DFT results

When bis(ethylcyclopentadienyl)ruthenium adsorbed on a full inhibitor layer of CF3COOH (bound by CF3COOH + OH* → C2O2F3* + H2O; 3.4 per nm²) on amorphous SiO2 surface bearing 4.1 OH groups per nm² (1.45 nm² of surface per supercell) is calculated with transition-state theory on HSE06-D3(BJ)//r2SCAN+rVV10 (remark: not checked against measurements; crowded by its periodic images; one patch of a glass that a learned potential made; the slab has a lower form; with estimated vibrations), the Arrhenius parameter E_a of molecular desorption at 250 °C is 0.57 eV, the common logarithm of k_des in s⁻¹ for the molecularly adsorbed species leaving intact at 150 °C is 11.5 and the common logarithm of k_des in s⁻¹ for the molecularly adsorbed species leaving intact at 250 °C is 12.8.